Computed values

Q: What does r²SCAN+D3(BJ)+SOC give for rhombohedral Hf4Te3SeH4I4 [No. 160] (remark: doubtful: it includes the strain energy of another functional's geometry)?
A: The alloy formation enthalpy from the R3m parent compounds HfTeHI and HfSeHI is 1.828 meV atom⁻¹.

Task: estimate the PBE0-1/3 result for monoclinic Hf2TeSeH2I2 [No. 6] (remark: doubtful: it includes the strain energy of another functional's geometry).
Answer: alloy formation enthalpy from the R3m parent compounds HfTeHI and HfSeHI 1.267 meV atom⁻¹